| Formula | Case | Method | Remark | Result |
|---|---|---|---|---|
| vacuum-separated HfO₂ (010) slab containing 8 cation planes and constructed from the antipolar orthorhombic structure (space group Pbca) | Miller indices referred to a 10.0 × 5.2 × 5.0 Å cell, clean surface | r2SCAN+rVV10 | not checked against measurements | ⟨dM–O⟩ for surface μ_2-O 1.95 Å; mean QTAIM charge of surface O with 2 nearest-neighbour cations -1.21 e; ⟨dM–O⟩ for surface μ_3-O 2.08 Å; mean QTAIM charge of surface O with 3 nearest-neighbour cations -1.32 e; ⟨dM–O⟩ for surface μ_4-O 2.25 Å; mean QTAIM charge of surface O with 4 nearest-neighbour cations -1.37 e |
| vacuum-separated Hf₀.₅Zr₀.₅O₂ (110) slab containing 3 cation planes and constructed from the nonpolar orthorhombic structure (space group Pbcn) | Miller indices referred to a 5.0 × 5.7 × 5.2 Å cell, alternating Hf and Zr planes, clean surface | r2SCAN+rVV10 | not checked against measurements | ⟨dM–O⟩ for surface μ_2-O 1.99 Å; mean QTAIM charge of surface O with 2 nearest-neighbour cations -1.25 e; ⟨dM–O⟩ for surface μ_3-O 2.09 Å; mean QTAIM charge of surface O with 3 nearest-neighbour cations -1.34 e |